Relaxed structures from a DFT study of the gas-phase protolysis HfH2I2 + H2 → HfH3I + HI

They can include metastable forms and fragments. Learned potentials proposed many of the starting structures.

The products' complex (4 H, 1 Hf and 2 I atoms, singlet), relaxed in ωB97X-D3(BJ):
7
pbc="F F F"
Hf 0.194 0.304 0.66
H -1.175 -0.889 0.999
H -0.263 1.838 -0.3
I 0.884 1.271 3.047
I -0.69 -0.155 -2.115
H -0.634 -1.754 -2.35
H 1.682 -0.614 0.06
